Computed values

As measured, Cd3 Cs2 Te4 (Ibam) has a band gap of 2.45 eV (single crystal, direct, undoped). HSE06, corrected for spin-orbit coupling predicts that Cd3 Cs2 Te4 [Ibam, no. 72] has a computed bandgap of 2.2 eV.